DFT results

ordered CdSe$_{0.4}$Te$_{0.6}$ (R3m) | r²SCAN-L (remark: doubtful: it includes the strain energy of another functional's geometry) | formation energy: -0.59 eV atom⁻¹
BaSrCuZn (R3m) | DFT (PBEsol) | formation energy: -0.11 eV atom⁻¹